DFT results

PbCd2ZnSe4 (space group Cm) by hybrid DFT (HSE06) -> energy relative to the Pm order with 62% unlike pairs -10.16 meV/atom
Zn4TeSSe2 (space group No. 6), ordered, space group Pm, 46% unlike pairs by DFT (r2SCAN) -> energy relative to the Pm order with 62% unlike pairs -4.790 meV/atom
Cd2HgZnS4 (space group P1) by DFT (LDA) (remark: doubtful: it includes the strain energy of another functional's geometry) -> energy relative to the Pm order with 62% unlike pairs -2.442 meV/atom
SnGe3STeSe2 (space group No. 38) by hybrid DFT (HSE06) (remark: doubtful: it includes the strain energy of another functional's geometry) -> energy relative to the Pm order with 62% unlike pairs 13.34 meV/atom